Computed values

compound & space group & method & remark & mean altermagnetic splitting in HSE06 [eV] \\
\hline
MnSiO$_3$ (manganese metasilicate) & P2$_1$/c & a test of r²SCAN+U's magnetic order (no splitting calculated) & not an altermagnet & 0.000 \\
Nd2CuTiO6 & P21/c & a test of r²SCAN's magnetic order (no splitting calculated) & - & 0.000 \\
LiTi2O4 & Imma & a test of r²SCAN+U's magnetic order (no splitting calculated) & not an altermagnet & 0.000 \\
Ni2PtO4 & Pbam & a test of r²SCAN+U's magnetic order (no splitting calculated) & not an altermagnet & 0.000 \\
NiTeO$_4$ & P$\bar{4}$2$_1$m & a test of r²SCAN+U's magnetic order (no splitting calculated) & not an altermagnet & 0.000 \\
Fe2VO5 & Cc & HSE06 & - & 0.048 \\
CuMgNi$_2$O$_4$ (copper magnesium nickel oxide) & I4/mcm & HSE06 & - & 0.334 \\
CaCrO$_3$ (calcium chromium oxide) & P4/mbm & a test of r²SCAN+U's magnetic order (no splitting calculated) & - & 0.000 \\
FeVO$_4$ (iron vanadate) & I4$_1$md & HSE06 & - & 0.119 \\
MgV$_2$O$_4$ (magnesium vanadium oxide) & I4$_1$/a & a test of r²SCAN+U's magnetic order (no splitting calculated) & not an altermagnet & 0.000 \\
BiRuO$_4$ (bismuth ruthenium oxide) & C2/c & HSE06 & - & 0.143 \\
CoPd2F6 & P42/mnm & a study of an altermagnet's splitting in HSE06 (with r²SCAN+U's k-mesh correction) & from a coarse k-mesh & 0.043 \\
ScVF$_6$ (scandium vanadium fluoride) & Fm$\bar{3}$m & a test of r²SCAN+U's magnetic order (no splitting calculated) & not an altermagnet & 0.000 \\
V8Si3O16 & P-4m2 & HSE06 & - & 0.080 \\
NiTeO3 & Pnma & a study of an altermagnet's splitting in HSE06 (with r²SCAN+U's k-mesh correction) & from a coarse k-mesh & 0.027 \\
Mn$_2$TiO$_6$ (manganese titanium oxide) & P4$_2$/mnm & a test of r²SCAN+U's magnetic order (no splitting calculated) & not an altermagnet & 0.000 \\